DFT results

amorphous In-Ga-Zn oxide (In:Ga:Zn = 4:1:1), In atom (bonded to 6 O; 3.32 Å from the defect) at an O vacancy holding one H (charge -1; as H on metal; the missing O was bonded to 3 In and 1 Ga; nearest metals In at 1.6 Å, In at 1.7 Å, In at 2.5 Å, In at 3.3 Å and In at 3.4 Å)
functional: LAK on r²SCAN geometries
remark: such values missed their lab check, which had only other elements; a learned potential made the glass; it may ionize in a larger cell; metals trap two of the electrons, and in HSE06 such forms are almost never as stable as charge +1
¹¹⁵In NMR quadrupolar coupling parameter C_Q: 273 MHz